DFT results

At the rev-vdW-DF2 level, SiCl$_2$CH$_3$ adsorbed on the Ru (0001) facet (remark: this method missed its lab check) shows a formation energy referenced to gas-phase CH$_4$, SiH$_4$, HCl and H$_2$ of -3.51 eV.
According to r2SCAN+rVV10//rev-vdW-DF2, CF$_2$ adsorbed on the Mo (110) facet (remark: the same calculation in rev-vdW-DF2 missed its lab check; some starts fell apart, so it may be short-lived) has a reaction energy to form it from the gases HF, CH$_4$ and H$_2$ of 2.20 eV.
According to r2SCAN, O_i in low-density a-InGaZnO$_4$ (ρ = 5.24 g/cm³) (at a site where it rests at charge 0 as a peroxide ion, with O bonded to Ga at 1.87 Å, Zn at 2.11 Å, and O bonded to Ga at 1.91 Å, In at 2.54 Å, Fermi level at the conduction band minimum, against ½O2) (remark: a learned potential made the glass; not checked against measurements, and a related check on crystals missed; one site in one model) has a ΔE$_f$ (charge 0) of 0.89 eV and a ΔE$_f$ (charge -2) of -0.80 eV.